{"compound": "TaFe2B", "space_group": "Cmcm", "method": "r2SCAN", "ΔH_f [eV atom⁻¹]": -0.36}
{"compound": "tetragonal KMgBi", "space_group": "P4/nmm, No. 129", "method": "r2SCAN+rVV10", "ΔH_f [eV atom⁻¹]": -0.62}
{"compound": "monoclinic C8H16N2NiS2", "space_group": "C2/c, No. 15", "method": "r2SCAN+rVV10", "ΔH_f [eV atom⁻¹]": -0.12}
{"compound": "tetragonal Cs5HBr4", "space_group": "I4/mmm, No. 139", "method": "r2SCAN+rVV10", "ΔH_f [eV atom⁻¹]": -1.65}
{"compound": "orthorhombic CoVSe4", "space_group": "Pmn21, No. 31", "method": "r2SCAN+rVV10", "ΔH_f [eV atom⁻¹]": -0.59}
{"compound": "orthorhombic FeAl2", "space_group": "Fddd, No. 70", "method": "r2SCAN", "ΔH_f [eV atom⁻¹]": -0.23, "measured": "FeAl2 (P-1): formation enthalpy = -81.46 kJ/mol (298 K)"}
{"compound": "monoclinic BaAg(SeO3)2", "space_group": "C2/c, No. 15", "method": "r2SCAN", "ΔH_f [eV atom⁻¹]": -1.31}
{"compound": "orthorhombic CsYHgSe3", "space_group": "Cmcm, No. 63", "method": "r2SCAN+rVV10", "ΔH_f [eV atom⁻¹]": -1.47}
{"compound": "triclinic Cs2Li2SiTe4", "space_group": "P-1, No. 2", "method": "r2SCAN+rVV10", "ΔH_f [eV atom⁻¹]": -0.96}
{"compound": "rhombohedral Cs2LiZrBr6", "space_group": "R-3m, No. 166", "method": "r2SCAN+rVV10", "ΔH_f [eV atom⁻¹]": -1.83}
{"compound": "MnPt6Ga", "space_group": "P4/mmm", "method": "r2SCAN", "ΔH_f [eV atom⁻¹]": -0.48}
{"compound": "Cu8ZnIn3", "space_group": "R3m", "method": "r2SCAN", "ΔH_f [eV atom⁻¹]": -0.01}
{"compound": "tetragonal HfNb2In", "space_group": "P4/mmm, No. 123", "method": "r2SCAN", "ΔH_f [eV atom⁻¹]": -0.09}
{"compound": "rhombohedral NaLi6TaO6", "space_group": "R-3m, No. 166", "method": "r2SCAN", "ΔH_f [eV atom⁻¹]": -2.35}
{"compound": "orthorhombic Ga3I2Br", "space_group": "Cmcm, No. 63", "method": "r2SCAN+rVV10", "ΔH_f [eV atom⁻¹]": -0.42}
{"compound": "monoclinic KAlGe2O6", "space_group": "C2/c, No. 15", "method": "r2SCAN", "ΔH_f [eV atom⁻¹]": -2.20}